Compound  System  Functional  Result
third intermediate along the aqueous HF etching pathway of GeO2, modeled as Ge-O bond cleavage in the Ge(OH)3-OGe(OH)3 cluster  1 further explicit water, etchant at 1 mol/L, associative path; at this point: adduct  ωB97M-V/SMD//B3LYP-D4  bond order (Wiberg) of the Ge–O linkage to the departing fragment 0.38; net atomic charge of the germanium centre from intrinsic atomic orbitals 1.78 e; IAO partial charge of the leaving oxygen atom -0.80 e; Ge–F Wiberg index for the newly created bond 0.53
first transition state in the aqueous cleavage of the Ge-O bond of Ge(OH)3-OSiH3 (a cluster model of SiGe's oxide) by F⁻  no further explicit waters, etchant at 1 mol/L, associative path; at this point: Ge-F forms  ωB97M-V/SMD//B3LYP-D4  bond order (Wiberg) of the Ge–O linkage to the departing fragment 0.72; net atomic charge of the germanium centre from intrinsic atomic orbitals 1.77 e; IAO partial charge of the leaving oxygen atom -0.98 e; forming-bond Ge–F Wiberg index 0.07